{"formula": "amorphous InGaZnO4 (cooled at 3 K/ps)", "case": "O atom (bonded to 2 In and 1 Ga; to 2 In, 1 Ga and 1 Zn without the defect; 2.77 Å from the defect) at an O vacancy (charge +2; the missing O was bonded to 3 In; nearest metals In at 1.9 Å, In at 2.3 Å, In at 2.3 Å, Ga at 3.0 Å and Ga at 3.5 Å)", "xc": "LAK on r2SCAN geometries", "remark": "such values missed their lab check; a learned potential made the glass", "quadrupole coupling C_Q of ¹⁷O [MHz]": 3.61}